Calculated properties

Crystal & Symmetry & System & Theory & Result \\
\hline
rhombohedral TiMg$_2$GeO$_6$ & R3, rhombohedral & +1% biaxial strain in (0001), no Poisson relaxation & PBE & mean nearest-neighbour (NN) spacing 1.929 Å; minimum first-shell distance around Mg 2.071 Å; first-shell Mg bond distance (max.) 2.213 Å \\
LaTe & P63/mmc & on the lattice of YTe & PBE & mean nearest-neighbour (NN) spacing 3.102 Å; La-site bond length averaged over the 6 nearest neighbours 3.102 Å \\
tetragonal cupric oxide & P4$_2$/mmc, tetragonal & +2% uniaxial deformation along [100], cell otherwise fixed & PBE & mean nearest-neighbour (NN) spacing 1.968 Å; minimum first-shell distance around O 1.964 Å; first-shell O bond distance (max.) 1.980 Å \\
CSi5 & I-4m2 & +2.25% shear strain between [100] and [001] & PBEsol & mean nearest-neighbour (NN) spacing 2.154 Å; minimum first-shell distance around Si 2.026 Å; first-shell Si bond distance (max.) 2.307 Å \\
rhombohedral AlGa$_3$PAs$_3$ & R3m, rhombohedral & +2% biaxial strain in (0001), no Poisson relaxation & PBEsol & mean nearest-neighbour (NN) spacing 2.443 Å; minimum first-shell distance around Ga 2.371 Å; first-shell Ga bond distance (max.) 2.477 Å \\
rhombohedral MnCdS$_2$ & R-3m, rhombohedral & fixed CdMnSe$_2$ cell & PBE & mean nearest-neighbour (NN) spacing 2.762 Å; S-site bond length averaged over the 6 nearest neighbours 2.796 Å \\
corundum vanadium sesquioxide & - & fixed Cr$_2$O$_3$ cell & PBEsol & mean nearest-neighbour (NN) spacing 1.934 Å; V-site bond length averaged over the 6 nearest neighbours 1.975 Å \\
Sn$_2$ZrS$_6$ & - & sheet & PBE & mean nearest-neighbour (NN) spacing 2.578 Å; z$_{max}$ − z$_{min}$ of the atomic positions 2.971 Å; lattice parameter a 3.684 Å; unit-cell parameter b 19.30 Å; Zr-site bond length averaged over the 6 nearest neighbours 2.589 Å \\
orthorhombic GaInAsSb & Pmm2, orthorhombic & fixed InAlAsSb cell & PBEsol & mean nearest-neighbour (NN) spacing 2.586 Å; Ga-site bond length averaged over the 4 nearest neighbours 2.583 Å \\
orthorhombic Ti$_2$SiGe & Pmmm, orthorhombic & [010], [001] shear strain component = +4.5% & PBEsol & mean nearest-neighbour (NN) spacing 2.616 Å; minimum first-shell distance around Ti 2.616 Å; first-shell Ti bond distance (max.) 2.940 Å \\
Al2SeS & - & sheet & PBEsol & mean nearest-neighbour (NN) spacing 2.383 Å; z$_{max}$ − z$_{min}$ of the atomic positions 4.841 Å; lattice parameter a 3.632 Å; Al-site bond length averaged over the 4 nearest neighbours 2.433 Å \\
orthorhombic FeNaKF$_4$ & Amm2, orthorhombic & fixed KNaMnF$_4$ cell & PBEsol & mean nearest-neighbour (NN) spacing 2.168 Å; Fe-site bond length averaged over the 6 nearest neighbours 2.052 Å \\